Computed values

Formula	Space group	System	Theory	Density of states within about 0.4 eV of the Fermi level [states/eV per atom]
NTiZr3	R-3m	C-for-N substitution, 1 out of 7	r²SCAN	0.911
TiAl3	I4/mmm	Nb substituting for Ti (site 2 of 2), 12.5% Nb	optPBE-vdW	0.372
Ni2Se3	R-3c	neutral vacant Se site, 30 atoms/cell	optB86b-vdW	0.641
A15 Cr3Ir	-	Nb-for-Cr substitution, 1 out of 24	r²SCAN	1.301